Calculated properties

With PBEsol, we obtain for Co₂Ni₄AlGe₅ (space group #139) a density of electronic states g(E) within roughly 0.4 eV on either side of the Fermi level of 0.554 states/eV per atom, a degree of spin polarisation around EF of -15.30 %, a Voigt–Reuss–Hill shear modulus of 26.70 GPa, an E_Hill of 75.98 GPa, an elastic constant C11 of 212.1 GPa and an elastic constant C12 of 136.7 GPa. Calculations on AgZn₂InO₄ (space group #121) with r2SCAN yield a softest optical mode frequency at q = 0 (negative if unstable) of 50.53 cm⁻¹. Calculations on ScSnIO₆ (space group #149) with HISS yield a Debye temperature from elastic constants of 323.5 K. Calculations on 3R-TaS₂ (+1% biaxial strain in the (0001) plane) with HSE06+D3(BJ) yield a density of electronic states g(E) within roughly 0.2 eV on either side of the Fermi level of 0.603 states/eV per atom, a mean carrier speed at the Fermi energy of 3.398 10⁵ m/s, a strain energy of 3.388 meV per atom and a mean in-plane normal stress in the tension-positive convention of 2.944 GPa. Calculations on GaAl₄PSb₄ (space group #160) with PBEsol (remark: doubtful: the gap is so narrow that the bands may be crossed or inverted) yield a calculated energy band gap of 0.14 eV. Calculations on ScRu₃B₂ (space group #191) with PET-OMat-S (machine-learned potential) yield a Voigt–Reuss–Hill shear modulus of 83.25 GPa, an E_Hill of 222.9 GPa, an elastic constant C11 of 308.5 GPa, an elastic constant C12 of 211.5 GPa, an elastic constant C13 of 154.4 GPa and an elastic constant C33 of 417.6 GPa. Calculations on Y₃GaSe₂ (space group #71) (+2% biaxial strain in the (001) plane, other dimensions held) with r2SCAN yield a softest optical mode frequency at q = 0 (negative if unstable) of 93.84 cm⁻¹. Calculations on Zr₃PtGa₅ (space group #189) with OFR2 yield a density of electronic states g(E) within roughly 0.2 eV on either side of the Fermi level of 0.563 states/eV per atom.